Calculated properties

1. bare Cu(111), ordered monolayer of the carboxylic acid C12H22O2 (R-COOH → RCOO* + ½ H2, R = undec-10-enyl), 4.55 molecules per nm², 1 per cell: rev-vdW-DF2 (remark: this kind of calculation missed its lab check; such tilts were far too large) inclination of the molecular tails to the surface normal 36 °
2. clean Mo(110), ordered monolayer of the sulfonic acid C12H26O3S (R-SO3H → RSO3* + ½ H2, R = dodecyl), 4.77 molecules per nm², 1 per cell: rev-vdW-DF2 (remark: this kind of calculation missed its lab check; such tilts were far too large) inclination of the molecular tails to the surface normal 33 °